the gas-phase protolysis InCl3 + CH3SH → In(CH3S)Cl2 + HCl
functional: ωB97M-V//ωB97X-D3(BJ)
H(products) − H(reactants) at 298 K: 19.1 kJ mol⁻¹
ΔGr at 1 bar and 100 °C: 22.3 kJ mol⁻¹
ΔGr at 1 bar and 200 °C: 23.6 kJ mol⁻¹
ΔGr at 1 bar and 300 °C: 24.9 kJ mol⁻¹
ΔGr at 1 bar and 400 °C: 26.2 kJ mol⁻¹

gas-phase proton-transfer reaction Nb(NH₂)₃F₂ + NH₃ → Nb(NH₂)₄F + HF
functional: r2SCAN-D4//ωB97X-D3(BJ)
remark: the same calculation in ωB97M-V missed its lab check on transition metals' reaction enthalpies
H(products) − H(reactants) at 298 K: 107.8 kJ mol⁻¹